DFT results

added tin atom in amorphous SiOₓ at x = 1.5, q = +2, average of the lowest-energy sites of the cells / r2SCAN (remark: this method missed its lab check; the glass is a bond-switching model) / distance from Sn to its nearest atom: 2.30 Å
amorphous oxide with a metal composition of In:Ga:Zn = 3:1:1, O atom (bonded to 2 In and 1 Zn; 3.11 Å from the defect) at interstitial H (charge -1; as H on metal; nearest metals In at 1.9 Å, In at 2.0 Å, In at 2.7 Å, Zn at 2.9 Å and In at 3.2 Å) / r2SCAN (remark: such values missed their lab check; a learned potential made the glass; usually not the lowest form at this charge; includes a lasting rearrangement of the glass) / quadrupole coupling C_Q of ¹⁷O: 5.08 MHz / field-gradient asymmetry η: 0.85
amorphous SiO2 with 4.1 OH groups/nm², C atom (in a molecule with no bond to the surface; bonded to 2 H, O and C; C-O 1.43 Å, C-C 1.51 Å; one of 2 alike) of intact adsorbed (3-aminopropyl)triethoxysilane, areal coverage of 0.69 per square nanometer / r2SCAN ΔSCF on r2SCAN+rVV10 geometries (remark: its lab check passed, but had no case like this; one small patch, and a learned potential made the glass; the surface is metastable, as it has a lower form) / core-level C 1s binding energy (from the vacuum level of the adsorbate-free surface, calibrated to one measured line): 292.49 eV
antiparallel bilayer of H-MoTe2 midway between AbA BaB and AbA CbC stacking, site order: bottom to top, uppercase = anion / optB86b-vdW (remark: not checked against measurements; sensitive to the choice of valence shells) / energy relative to AbA BaB stacking: 40.56 meV per unit cell / interlayer spacing between the facing atomic planes: 3.630 Å